Simulation summary

We ran LAK on Ni₇CuN₂ (P4/mmm, tetragonal) (remark: doubtful: it includes the strain energy of another functional's geometry) and found that its formation energy is 0.06 eV atom⁻¹.
When Ga₇N₂P₅ (I-4m2, tetragonal) is calculated with WC (remark: doubtful: it includes the strain energy of another functional's geometry), the formation energy is -0.33 eV atom⁻¹.
When Cr₃Se₄ (P-1, triclinic) is calculated with TM (remark: doubtful: it includes the strain energy of another functional's geometry), the formation energy is -0.56 eV atom⁻¹.
We ran DFT (r2SCAN) on Ge₈SiC₇ (P3m1, trigonal) (remark: doubtful: it includes the strain energy of another functional's geometry) and found that its formation energy is 0.83 eV atom⁻¹.
When Sc3CoGa3Ge2 (P-62m) is calculated with DFT (LDA) (remark: doubtful: it includes the strain energy of another functional's geometry), the formation energy is -0.76 eV atom⁻¹.
When CdBi₂S₄ (C2/m, monoclinic) is calculated with optB88-vdW (remark: doubtful: it includes the strain energy of another functional's geometry), the formation energy is -0.62 eV atom⁻¹.
When BaSr₂GaO₄F (I4/mcm, tetragonal) is calculated with PBEsol+D3(BJ) (remark: doubtful: it includes the strain energy of another functional's geometry), the formation energy is -3.10 eV atom⁻¹.
We ran HSE06+D3(BJ) on C₆H₈N₂O₂Se (P2₁/c, monoclinic) (remark: doubtful: it includes the strain energy of another functional's geometry) and found that its formation energy is -0.12 eV atom⁻¹.
We ran DFT (r2SCAN) on BeSiAs₂ (Amm2, orthorhombic) and found that its formation energy is -0.22 eV atom⁻¹.
We ran DFT (LDA) on SrY₂S₄ (P2/m, monoclinic) (remark: doubtful: it includes the strain energy of another functional's geometry) and found that its formation energy is -2.24 eV atom⁻¹.
We ran HSE06+D3(BJ) on C₆H₂Cl₂Te₄ (P2₁/c, monoclinic) (remark: doubtful: it includes the strain energy of another functional's geometry) and found that its formation energy is 0.38 eV atom⁻¹.
When TiNbRh₆Ga₄ (Cmmm, orthorhombic) is calculated with DFT-PBEsol, the formation energy is -0.70 eV atom⁻¹.
When Pd6Ni2AgSn3 (C2/m) is calculated with DFT (r2SCAN), the formation energy is -0.33 eV atom⁻¹.
When HfAs₂ (Pnma, orthorhombic) is calculated with DFT (r2SCAN), the formation energy is -0.86 eV atom⁻¹.
We ran DFT-PBEsol on FePtNi₃ (Cmcm, orthorhombic) and found that its formation energy is -0.11 eV atom⁻¹.
When V6PdPt (Pm-3) is calculated with DFT (LDA) (remark: doubtful: it includes the strain energy of another functional's geometry), the formation energy is -0.29 eV atom⁻¹.
When CaLaFe₄Ge₄ (P4/mmm, tetragonal) is calculated with vdW-DF2 (remark: doubtful: it includes the strain energy of another functional's geometry), the formation energy is -0.20 eV atom⁻¹.
We ran DFT (r2SCAN) on Cu₆SnTeS₈ (F-43m, cubic) and found that its formation energy is -0.15 eV atom⁻¹.
When Ta2Nb3Ag (Cmmm) is calculated with optB88-vdW (remark: doubtful: it includes the strain energy of another functional's geometry), the formation energy is 0.13 eV atom⁻¹.
When Ge₂SnTiO₆ (Fm-3m, cubic) is calculated with MACE-MPA-0 (machine-learned potential), the formation energy is -1.62 eV atom⁻¹.
We ran RPA@PBEsol on Ir₃NiGa₂ (P-3m1, trigonal) (remark: doubtful: it includes the strain energy of another functional's geometry) and found that its formation energy is -0.29 eV atom⁻¹.
We ran DFT (r2SCAN) on CaCdMo2O8 (I-4) and found that its formation energy is -2.38 eV atom⁻¹.
When Ba₅SrLa₂Sn₈ (I4/mmm, tetragonal) is calculated with DFT-PBEsol, the formation energy is -0.65 eV atom⁻¹.
When Co₂Al₃ (P-3m1, trigonal) is calculated with RPA@PBEsol (remark: doubtful: it includes the strain energy of another functional's geometry), the formation energy is -0.35 eV atom⁻¹.